compound & space group & case & method & result \\
\hline
CoAgAl2 & P4/mmm & - & PET-OMat-S (machine-learned potential) & bulk modulus 116 GPa \\
rhombohedral BaCaF$_{4}$ & #166 & +1.5% biaxial strain parallel to (11$\bar{2}$0) & PBE & energy relative to the unstrained cell 2.073 meV/atom; mean in-plane stress, positive in tension 1.226 GPa \\
monoclinic InAlNSb & #8 & - & PBE & formation energy 0.30 eV per atom \\
CdNiLa₂Sb₄ & P4̄m2, tetragonal & - & PET-OMat-S (machine-learned potential) & formation energy -0.67 eV per atom \\